[r2SCAN+rVV10] TiVO₄(NO₃) (Pbca): theoretical density = 2.72 g cm⁻³, decomposition energy (negative if stable) = 37 meV/atom, atomization energy per atom = 5.40 eV/atom